Simulation summary

MgScCuSn in #216 was studied in DFT-PBEsol (remark: without LO-TO splitting), where its highest zone-center phonon frequency equals 231 cm⁻¹.

Within SevenNet-0 (machine-learned potential), CsLiMnTe2 in I-4m2 (remark: not the ground state; without LO-TO splitting) is found to have a highest zone-center phonon frequency of 261 cm⁻¹.

Within PET-OMat-S (machine-learned potential), LaRh2PtB in #123 (in the unit cell of YRh2PtB) (remark: without LO-TO splitting) is found to have a highest zone-center phonon frequency of 587 cm⁻¹.

V2SiMoC4 in #156 (under biaxial strain of -1% in the (0001) plane) was studied in PET-MAD-S 1.6 (machine-learned potential) (remark: without LO-TO splitting), where its highest zone-center phonon frequency equals 789 cm⁻¹.

mercury(II) cyanamide in #166 was studied in DFT-PBEsol (remark: without LO-TO splitting), where its highest zone-center phonon frequency equals 1972 cm⁻¹.

K2TeS2 in #36 was studied in DFT-HSE06 (remark: without LO-TO splitting), where its highest zone-center phonon frequency equals 357 cm⁻¹.

Within rVV10, SeOF2 in P1 (at 3 GPa) (remark: without LO-TO splitting) is found to have a highest zone-center phonon frequency of 919 cm⁻¹.

SiGe3O8 in P-4 (-1.2% biaxial strain in the (001) plane) was studied in DFT-HSE06 (remark: without LO-TO splitting), where its highest zone-center phonon frequency equals 1068 cm⁻¹.